Simulation summary

NiSi2 growth by thermal ALD from nickel acetylacetonate, Ni(acac)2, and then Si3H8 on silicon-terminated NiSi2(111), doses: 10 Pa for 2 s then 100 Pa for 10 s, with 5 s purges, acac: acetylacetonate by a mean-field microkinetic model on optB88-vdW//rev-vdW-DF2 (worse than guessing on published processes) (remark: this model missed its lab check; the model has no sink for the precursor's carbon, so any that stays limits growth; saturation is unsure, as dense layers rebuild the surface; no growth of NiSi2, with solid SiO2 favoured; that may be false, as this functional puts deposition too far uphill; not yet steady) -> net Ni growth per cycle at 100 °C 0.015 atoms/nm², net Si growth per cycle at 100 °C 0.00 atoms/nm²
thermal ALD of Ni2Si on Ni-terminated δ-Ni2Si(100) (axes b < a < c) from Ni(dmap)2, then SiH2Cl2, doses: 10 Pa for 2 s then 100 Pa for 10 s, with 5 s purges, dmap: 1-dimethylamino-2-propoxide by a mean-field microkinetic model on rev-vdW-DF2 (worse than guessing on published processes) (remark: this model missed its lab check; growth from the precursor alone may be false; the model has no sink for the precursor's carbon, so any that stays limits growth; some by-products' volatility is assumed; no growth of Ni2Si, with solid SiO2 favoured; that may be false, as this functional puts deposition too far uphill; not yet steady) -> net Ni growth per cycle at 100 °C 0.0088 atoms/nm², net Si growth per cycle at 100 °C 0.017 atoms/nm²
NiSi thermal ALD with alternating Ni(CH2CHCH2)2 and SiH2I2 pulses, Ni(CH2CHCH2)2 first, on NiSi(111) with mixed Ni–Si termination, doses: 10 Pa for 2 s then 100 Pa for 10 s, with 5 s purges by a mean-field microkinetic model on optB88-vdW//rev-vdW-DF2 (worse than guessing on published processes) (remark: this model missed its lab check; growth from the precursor alone may be false; the model has no sink for the precursor's carbon, so any that stays limits growth; some by-products' volatility is assumed; self-limited growth, with solid C favoured) -> net Ni growth per cycle at 300 °C 2.3 atoms/nm², net Si growth per cycle at 300 °C 2.5 atoms/nm²